First-principles data

With r2SCAN, we obtain for Mn₂Zn₅Ga (space group Pbam) a modulus of rigidity (G) of 59 GPa and a modulus of elasticity in tension of 145 GPa.